1. Co$_2$Be$_3$ [R$\bar{3}$m]: r2SCAN crystallographic density D$_x$ 5.58 g/cm^3, cohesive energy 4.32 eV/atom, D(E$_F$) 0.469 per eV per atom
2. Hf$_2$NiSi [Amm2]: r2SCAN V/N 17 Å^3/atom
3. NH4GeBr3 [R3m]: r2SCAN+D4 net magnetization 0.0 μB per atom
4. Ca$_2$PbO$_4$ (calcium plumbate) [Pbam]: HSE06 static k value 14
5. Nb2O3Br3 [C2]: r2SCAN+rVV10 E$_f$ -2.0 eV/atom
6. β-SnS [Cmcm]: r2SCAN+rVV10 hole effective mass in the heaviest direction 0.63 m_0, splitting between the top two valence bands at the VBM 1.76 eV, smallest vertical gap to the next band up among states near the conduction band edge 2.73 eV, minimum splitting between the top two valence bands near the VBM 1.37 eV, hole effective mass averaged in the layer plane 0.09 m_0 [measured: SnS (orthorhombic, Pnma): hole mass = 0.95 m_e (density-of-states)]
7. RbMg$_2$Sb$_2$H [P3m1]: PBE crystallographic density D$_x$ 3.44 g/cm^3, signed distance to the hull of all other phases (positive above) 88 meV atom⁻¹, cohesive energy 2.23 eV/atom
8. CuVO$_3$ [Fmmm]: r2SCAN+rVV10 lowest zone-centre optical mode frequency 37 cm-1, frequency of the highest optical mode at the Γ point (LO–TO splitting included) 956 cm-1
9. LiSbS$_2$ [Cc]: HSE06 V/N 22 Å^3/atom
10. SrAl2O4 [P21]: r2SCAN piezoelectric d coefficient for hydrostatic loading 4.7 pC/N, minimum principal converse piezoelectric coefficient d with the field along the polar axis -4.5 pC/N, largest shear piezoelectric strain constant 10.4 pC/N, highest piezoelectric coupling k² for thickness-shear vibration 4.6 %
11. LiAlSiSe$_4$ [I222]: r2SCAN+rVV10 max. k_t² 0.9 %, d$_{33}$,max 7.0 pC/N, highest longitudinal piezoelectric stress constant 0.13 C m⁻², largest g$_{33}$ over all crystal orientations 114.4 mV m/N, piezoelectric d coefficient for hydrostatic loading 0.0 pC/N, largest shear piezoelectric strain constant 27.3 pC/N
12. Sc3ZrSb2 [I4/mmm]: PBEsol crystallographic density D$_x$ 5.83 g/cm^3, D(E$_F$) 0.92 per eV per atom
13. Sc$_3$AuBe$_3$Si$_2$ [P$\bar{6}$2m]: r2SCAN 300 K resistivity of 8-nm-wide square nanowires calculated with the r²SCAN functional 23.0 micro-ohm cm
14. LiAuS$_2$ [P4$_2$/mmc]: r2SCAN+rVV10 V/N 20 Å^3/atom
15. CaLaBi [I4/mmm]: r2SCAN+rVV10 net magnetization 0.0 μB per atom
16. HfSb [Cmcm]: r2SCAN energy width of the hyperbolic regime 0.00 eV, C* (CIE L*C*h) 2, color coordinate L* 75, a* 1, b* value 2, minimum ħω_p over polarizations 2.20 eV
17. KTaB2O6 [Pna21]: r2SCAN+rVV10 net magnetization 0.0 μB per atom
18. BeTe (beryllium telluride) [F$\bar{4}$3m]: r2SCAN+rVV10 static k value 8
19. La(CN$_2$)F [Cmcm]: r2SCAN frequency of the highest optical mode at q = 0 neglecting LO–TO splitting 2086 cm-1, frequency of the most intense Raman mode in the 120–400 cm⁻¹ range 306 cm-1, dS/dΩ of the strongest Raman line within 120–400 cm⁻¹ 242.2 10⁻⁹ per cm and steradian, total Raman dS/dΩ (non-LO modes, 120–400 cm⁻¹) 933.6 10⁻⁹ per cm and steradian, Raman area ratio A$_{peak}$/A$_{total}$ (strongest peak within 120–400 cm⁻¹ over full spectrum) 22 %
20. Ba2AcN2Cl [Cm]: r2SCAN+rVV10 lowest zone-centre optical mode frequency 30 cm-1, frequency of the highest optical mode at the Γ point (LO–TO splitting included) 449 cm-1, average frequency of the IR-active modes 37 cm-1
21. Ba3SrTa2O9 [P63/m]: r2SCAN+rVV10 crystallographic density D$_x$ 6.83 g/cm^3, signed distance to the hull of all other phases (positive above) 8 meV atom⁻¹, cohesive energy 6.72 eV/atom
22. YCoAl5 [P4/mmm], element: Al: PBEsol, harmonic lowest Γ-point optical phonon frequency (PBEsol, negative if imaginary) 160 cm-1, PBEsol wavenumber of the highest mode at q = 0 with no LO-TO correction 388 cm-1, PBEsol frequency of the softest cell-doubling mode (negative values denote imaginary modes) 59 cm-1, GGA-PBEsol frequency of the leading phonon instability (negative, 0 if absent) 0 cm-1, maximum lattice vibrational frequency at the PBEsol level 388 cm-1, PBEsol mean phonon frequency ⟨ω⟩ 238 cm-1
23. CaAu$_2$Ge$_2$ [P4/nmm]: r2SCAN E$_f$ -0.4 eV/atom
24. Cs$_2$S (cesium sulfide) [Pnma], temperature: 300: Boltzmann equation in PET-MAD, on a structure that the potential relaxed and DFT didn't off-diagonal fraction κ$_{OD}$/κ$_L$ at 300 K (phonon Boltzmann transport, MLFF) 28 %, 4-phonon scattering normalised by total scattering for heat-transporting modes at 300 K (phonon Boltzmann equation, MLFF) 19 %, Λ at κ$_{cum}$/κ$_L$ = 0.5 (MLP-based phonon BTE, 300 K) 5.0 nm